DFT results

## NbMo₃ in P4/mmm, #123
GGA-PBEsol results
lowest optical phonon frequency at Γ (imaginary shown as negative): 170.6 cm⁻¹
ρph(300 K) in the ab plane: 4.392 micro-ohm cm
ρph(300 K) along c: 4.614 micro-ohm cm
electron-phonon coupling constant λ: 0.276
mean free path of electrons at 300 K: 18.22 nm